Computed values

PBEsol run on CsBrF₂ in P6₃/mmc, hexagonal finished: electron band mass = 1.16 mₑ
MS-PBEl run on InNbO₄ in C2/m, monoclinic (remark: doubtful: it includes the strain energy of another functional's geometry) finished: ΔEf = -2.19 eV atom⁻¹
PET-OMat-S (machine-learned potential) run on Ga2AlAsSb2 in P3m1, +2.25% uniaxial strain along [0001], other dimensions held finished: elastic strain energy = 4.498 meV per atom, uniaxial stress (tension positive) = 2.231 GPa
HISS+SOC run on MgBePb2P2As2 in P1 finished: direction-averaged hole mass mh (harmonic mean) = 0.173 mₑ
HSE06 run on GaB4N3P2 in Cm finished: theoretical bandgap energy = 0.00 eV
HSE06 run on Co2CuSi2 in P4/mbm finished: theoretical bandgap energy = 0.00 eV
AM05 run on FePd₄Au in Pmmm, orthorhombic finished: average DOS within approximately ±0.4 eV of the Fermi level = 0.925 states/eV per atom, spin polarization ratio near the Fermi energy = -28.02 %, largest local magnetic moment (spin contribution) = 3.278 μB
HSE06 run on La₂ZnGa₃Al₄ in P-4m2, tetragonal finished: theoretical bandgap energy = 0.00 eV
r2SCAN run on KBaSb in P6₃/mmc, hexagonal finished: lowest optical phonon frequency at Γ (imaginary shown as negative) = -32.23 cm^-1
HSE06 run on La₃ScO₆ in R-3, rhombohedral finished: atomic volume = 16.4 A^3/atom
PBEsol run on Pt₃Hg₂ in P-3m1, trigonal finished: bulk modulus K = 191 GPa
SG4 run on CaPbF₆ in Fm-3m, cubic, under 4 GPa pressure finished: atomic volume = 19.0 A^3/atom
v2-sregTM run on Fe₂Pd₃Ag in P4/mmm, tetragonal finished: net spin moment = 1.16 μB/atom
HSE06 run on MgCdTe₂ in R3m, rhombohedral, -3% [0001] uniaxial strain finished: lattice constant a = 4.647 angstrom, unit-cell edge length c = 21.84 angstrom, theoretical density = 4.781 g cm⁻³, average nearest-neighbor distance = 2.787 angstrom, minimum distance from Te to its nearest neighbors = 2.766 angstrom, maximum first-shell Te–neighbour separation r_max = 2.830 angstrom
PBEsol run on Ca₃SnF₂ in Cmcm, orthorhombic, under biaxial strain of -0.8% in the (001) plane (remark: doubtful) finished: ε(0) = 24.2
HSE06 run on MgCaGe2P4 in I-4 finished: theoretical bandgap energy = 1.63 eV